When bulk cubic P-43m ZrO2 is calculated with PBEsol on r2SCAN+rVV10 geometries (remark: not checked against measurements), the relative energy ΔE referenced to monoclinic P21/c bulk is 100.1 meV per cation.

When bulk polar orthorhombic (Pca21) HfO2 is calculated with r2SCAN on r2SCAN+rVV10 geometries (remark: not checked against measurements), the relative energy ΔE referenced to monoclinic P21/c bulk is 61.7 meV per cation.

When bulk antipolar orthorhombic (Pbca) Hf0.5Zr0.5O2 is calculated with PBEsol on r2SCAN+rVV10 geometries (remark: not checked against measurements), the relative energy ΔE referenced to monoclinic P21/c bulk is 40.9 meV per cation.